formula  case  functional  result
second transition state for Ge–O bond cleavage by aqueous F⁻ in the GeO2 cluster model Ge(OGeH3)2(OH)-OGeH3  3 further explicit waters, etchant at 1 mol/L, associative path; at this point: 2 H transfers  B3LYP-D4/C-PCM  Ge–O distance to the leaving group 1.783 Å; imaginary frequency magnitude 933 cm⁻¹
second intermediate in the aqueous cleavage of the Ge-O bond of Ge(OH)-OGeOH (a cluster model of GeO) by H2O2 (keeping its O-O bond)  3 further explicit waters, etchant at 1 mol/L, associative path; at this point: adduct  B3LYP-D4/C-PCM  Ge–O distance to the leaving group 2.111 Å